DFT results

crystal; case; functional; remark; height of the crossing point above the initial-state minimum in the configuration coordinate diagram, electron capture at q = -3 [eV]; Marcus barrier for electron capture in charge state -3 [eV]
wurtzite AlN; substitutional Ir impurity at the Al site, spin-polarized, total moment 1 μB at charge state -3 and 0 μB at charge state -4; HISS; "an unsure charge correction; such barriers missed their lab check, and real ones can be far lower"; 0.07; 0.07